According to RPBE ΔSCF on r²SCAN+rVV10 geometries, a surface Ru atom (bonded to 3 H and 9 Ru, and to C of the adsorbate; 0.7 Å above the adsorbate-free surface's top heavy atom) beside intact adsorbed 1,3-dimethylimidazol-2-ylidene on H_fcc/Ru(0001) at θ_H = 1 (coverage 0.99 per nm²) (remark: its lab check passed, but had no case like this; at best metastable, as a reacted form is lower) has a core-level Ru 3d5/2 binding energy (from the Fermi level, calibrated to one measured line) of 279.96 eV and a core-level Ru 3d5/2 binding-energy shift (relative to the substrate's own line) of -0.03 eV.
According to RPBE ΔSCF on r²SCAN+rVV10 geometries, a surface Ru atom (bonded to 6 Al and 4 Ru, and to Cl of the adsorbate; 0.1 Å above the adsorbate-free surface's top heavy atom; one of 2 alike) beside intact adsorbed SiMe2Cl2 on clean RuAl(110) (coverage 1.00 per nm²) (remark: its lab check passed, but had no case like this; its calibration, in a metal, may not carry over; at best metastable, as a reacted form is lower) has a core-level Ru 3d5/2 binding energy (from the Fermi level, calibrated to one measured line) of 278.69 eV.
At the r²SCAN ΔSCF on r²SCAN+rVV10 geometries level, a Ru atom (bonded to 5 C, and to 2 N and 2 Al of the surface) of intact adsorbed RuCp2 on clean AlN(10-10) (coverage 1.08 per nm²) (remark: its lab check passed, but had no case like this; partly dissociated, with a bond stretched by over 18%; its calibration, in a metal, may not carry over; less sure for a transition metal in a compound) shows a core-level Ru 3d5/2 binding energy (from the vacuum level of the adsorbate-free surface, calibrated to one measured line) of 286.14 eV.
According to PBEsol ΔSCF on r²SCAN+rVV10 geometries, a Ru atom (bonded to 10 C) of intact adsorbed RuCp2 on hydroxylated m-HfO2(-111) slab with 2.3 singly coordinated and 2.3 bridge-bonded OH groups per nm² of surface (coverage 0.76 per nm²) (remark: its lab check passed, but had no case like this; its calibration, in a metal, may not carry over; less sure for a transition metal in a compound) has a core-level Ru 3d5/2 binding energy (from the vacuum level of the adsorbate-free surface, calibrated to one measured line) of 285.36 eV.
At the r²SCAN ΔSCF on r²SCAN+rVV10 geometries level, a Ru atom (in O3Ru; bonded to 3 O, and to Ge of the surface) of reacted RuO4 (split into O3Ru (on Ge and Si) and O (on Si)) on dimerized (100) surface of Si0.5Ge0.5 with (2×1) periodicity and one hydrogen atom adsorbed on each dimer atom (coverage 0.82 per nm²) (remark: its lab check passed, but had no case like this; one random arrangement of the alloy; its calibration, in a metal, may not carry over; other products may be lower; less sure, as electrons probably drifted into a level that the hole pulls down; less sure for a transition metal in a compound) shows a core-level Ru 3d5/2 binding energy (from the vacuum level of the adsorbate-free surface, calibrated to one measured line) of 287.70 eV.
At the r²SCAN ΔSCF on r²SCAN+rVV10 geometries level, a Ru atom (bonded to 4 O) of intact adsorbed RuO4 on Mo(110) with one threefold-site O atom per two top-layer Mo atoms (2×1 periodicity) (coverage 0.89 per nm²) (remark: its lab check passed, but had no case like this; partly dissociated, with a bond stretched by over 18%; its calibration, in a metal, may not carry over; at best metastable, as a reacted form is lower; a bond of the surface opens; less sure for a transition metal in a compound) shows a core-level Ru 3d5/2 binding energy (from the Fermi level, calibrated to one measured line) of 281.36 eV.